First-principles data

Crystal & Symmetry & Case & Method & Remark & Result \\
\hline
cubic Rb$_6$OTe$_2$ & Fm$\bar{3}$m & - & PBEsol & - & average high-frequency dielectric constant 4.416; isotropically averaged refractive index n(λ → ∞) 2.102; birefringence Δn (n$_e$ − n$_o$) 0.000 \\
cubic BaRbAs & F$\bar{4}$3m & - & PBEsol & doubtful & average high-frequency dielectric constant 6.519; isotropically averaged refractive index n(λ → ∞) 2.553 \\
Si7Ge5P16 & P1 & - & r2SCAN & doubtful & average high-frequency dielectric constant 12.75; isotropically averaged refractive index n(λ → ∞) 3.570 \\
tetragonal SrLiNaSiO$_4$ & I$\bar{4}$ & ε$_{biax}$ = -1% in the (001) plane & LDA & - & average high-frequency dielectric constant 3.011; isotropically averaged refractive index n(λ → ∞) 1.735; birefringence Δn (n$_e$ − n$_o$) 0.025 \\
Cs2TiBr4Cl2 & I4/mmm & - & LDA & - & average high-frequency dielectric constant 3.708; isotropically averaged refractive index n(λ → ∞) 1.926 \\
rhombohedral TaTlF$_6$ & R$\bar{3}$m & - & PBEsol & - & average high-frequency dielectric constant 2.524; isotropically averaged refractive index n(λ → ∞) 1.589; birefringence Δn (n$_e$ − n$_o$) 0.028 \\
Ca4BaTe5 & I4/mmm & - & PBEsol & doubtful & average high-frequency dielectric constant 6.781; isotropically averaged refractive index n(λ → ∞) 2.604 \\
tetragonal CuRbCs$_4$O$_2$Te & P4/mmm & in the unit cell of Cs$_4$RbCuO$_2$Se & r2SCAN & doubtful & average high-frequency dielectric constant 3.504; isotropically averaged refractive index n(λ → ∞) 1.872 \\
Ag5BrI4 & I4/mmm & +2% biaxial strain in the (110) plane, other dimensions held & PBEsol & - & average high-frequency dielectric constant 7.654; isotropically averaged refractive index n(λ → ∞) 2.767 \\
monoclinic ordered Mg$_{0.75}$Zn$_{0.25}$Se$_{0.5}$Te$_{0.5}$ & C2 & - & PBEsol & - & average high-frequency dielectric constant 5.905; isotropically averaged refractive index n(λ → ∞) 2.430 \\
triclinic In$_2$AgLiSeS$_3$ & P1 & - & PBEsol & doubtful & average high-frequency dielectric constant 6.716; isotropically averaged refractive index n(λ → ∞) 2.591 \\
MgAg2Te2 & P-3m1 & - & LDA & doubtful & average high-frequency dielectric constant 13.86; isotropically averaged refractive index n(λ → ∞) 3.723 \\
Ca2MgS3 & P-3m1 & - & LDA & - & average high-frequency dielectric constant 5.403; isotropically averaged refractive index n(λ → ∞) 2.325; birefringence Δn (n$_e$ − n$_o$) 0.007 \\
cubic lithium thioantimonate & P$\bar{4}$3m & biaxially strained by +1% in the (001) plane, cell otherwise fixed & LDA & doubtful & average high-frequency dielectric constant 4.571; isotropically averaged refractive index n(λ → ∞) 2.138 \\
ScAsO3 & R3m & - & r²SCAN+D3(BJ)-ATM & - & average high-frequency dielectric constant 3.763; isotropically averaged refractive index n(λ → ∞) 1.940; birefringence Δn (n$_e$ − n$_o$) -0.127 \\
monoclinic Be$_2$MgSeS$_2$ & Cc & - & r²SCAN+D4 & - & average high-frequency dielectric constant 4.751; isotropically averaged refractive index n(λ → ∞) 2.180 \\